First-principles data

CrLiSe2 (Fd-3m, #227) by PBE -> crystallographic density Dx 4.86 g/cm3, formation energy with respect to competing phases 27 meV per atom, E_coh 3.56 eV/atom
LiO6V3 (R-3, #148) by r2SCAN -> volume per atom 9.5 Å3/atom
WN2 (tungsten dinitride) (P-3m1, #164) by PBE -> total magnetic moment per atom 0.00 μB/atom
BeGe2Ti2 (P4/mbm, #127) by r2SCAN -> heat of formation -0.35 eV/atom
As2Hf6Rh (P-62m, #189) by r2SCAN -> total magnetic moment per atom 0.00 μB/atom
RhSiZn (Pnma, #62), treated as non-magnetic by r2SCAN -> crystallographic density Dx 7.58 g/cm3, E_coh 4.36 eV/atom, DOS at the Fermi level 0.25 per eV per atom
Na2RuSbO6 (R-3) by r2SCAN -> crystallographic density Dx 4.80 g/cm3, formation energy with respect to competing phases 1 meV per atom, E_coh 4.40 eV/atom
Lu3Pt4Si4 (Immm, #71) by r2SCAN -> crystallographic density Dx 12.61 g/cm3, E_coh 6.10 eV/atom, DOS at the Fermi level 0.272 per eV per atom
Cl6PRb (R-3m, #166) by r2SCAN+rVV10 -> volume per atom 27.1 Å3/atom
Er6Sc2As7 (Fm-3m) by r2SCAN -> heat of formation -1.58 eV/atom
Li4Ba7Co4O17 (P-43m) by r2SCAN+U -> volume per atom 17.1 Å3/atom
CoFeO(AsO4) (C2/c) by r2SCAN+U -> max. AM spin splitting 0.49 eV, average altermagnetic spin splitting 0.070 eV, energy of the lowest non-altermagnetic order relative to the lowest altermagnetic order 16.7 meV per magnetic atom
CoFeO6Sr2 (P4/mmm, #123) by r2SCAN -> heat of formation -2.12 eV/atom
Ag3BaGe2 (P6/mmm, #191) by r2SCAN -> crystallographic density Dx 7.44 g/cm3, E_coh 3.16 eV/atom, DOS at the Fermi level 0.61 per eV per atom
BiCaF7 (Imma, #74) by HSE06 -> volume per atom 22.8 Å3/atom
K3NiOTe (P21, #4) by r2SCAN -> crystallographic density Dx 2.93 g/cm3, E_coh 3.18 eV/atom
LaLuO3 (R-3c) by HSE06 -> total magnetic moment per atom 0.00 μB/atom
LiInS2 (lithium thioindate) (R-3m, #166) by r2SCAN -> heat of formation -1.09 eV/atom
Na2PtBr6 (sodium hexabromoplatinate(IV)) (Fm-3m, #225) by G0W0@r2SCAN (with r2SCAN's spin-orbit coupling added) -> smallest direct bandgap in single-shot GW (G₀W₀) with spin–orbit effects 2.94 eV, calculated difference between the direct and fundamental band gaps (G0W0+SOC) 0.09 eV
AlB2CoO6 (R-3, #148) by r2SCAN -> crystallographic density Dx 4.29 g/cm3, E_coh 6.19 eV/atom
Cu3Au-type Mn3Rh by r2SCAN with spin-orbit coupling, self-consistent -> magnetic anisotropy constant K (r²SCAN, self-consistent) 1.50 MJ/m³, magnetocrystalline anisotropy energy per magnetic site in r2SCAN with self-consistent spin-orbit coupling 0.175 meV
CoO(OH) (cobalt oxide hydroxide) (Pnnm, #58) by r2SCAN -> heat of formation -1.24 eV/atom
BrCl3I3P (P21/m, #11) by HSE06 -> calculated minimum direct band gap 2.26 eV
USb (uranium antimonide) (R-3m, #166) by PBE -> total magnetic moment per atom 0.00 μB/atom